Computed values

In5GaAs2Sb4 (Pm)
functional: r²SCAN
ΔH$_f$: -0.1 eV per atom

Br$_5$ClCs$_2$Zr (I4mm)
functional: PET-MAD-S 1.6 (machine-learned potential)
ΔH$_f$: -2.1 eV per atom

Pb3Se2Te (P31m)
functional: PET-OMAD-S (machine-learned potential)
ΔH$_f$: -0.3 eV per atom

Ge$_2$MgO$_5$ (Cmcm)
functional: HSE
ΔH$_f$: -2.0 eV per atom

InTe2 (P63/mmc)
functional: r²SCAN+D3(BJ)
ΔH$_f$: -0.1 eV per atom

Li$_2$SiTe$_3$ (Imm2)
functional: DFT-LDA
remark: doubtful: it includes the strain energy of another functional's geometry
ΔH$_f$: -0.5 eV per atom

CuAlSnSe4 (Imma)
functional: optB88-vdW
remark: doubtful: it includes the strain energy of another functional's geometry
ΔH$_f$: -0.5 eV per atom

S$_2$Se$_4$Ti$_2$W (P3m1)
functional: HSE06+D3(BJ)
remark: doubtful: it includes the strain energy of another functional's geometry
ΔH$_f$: -1.0 eV per atom

MoCoSi (Pnma)
functional: LAK
remark: doubtful: it includes the strain energy of another functional's geometry
ΔH$_f$: -0.3 eV per atom

Pt3Ir2CuAl6 (Cmmm)
functional: GGA-PBEsol
ΔH$_f$: -0.8 eV per atom

O$_9$Si$_4$Sr (C2)
functional: HSE
ΔH$_f$: -2.9 eV per atom

TiPdCuIn (F-43m)
functional: RPA@r²SCAN
ΔH$_f$: -0.4 eV per atom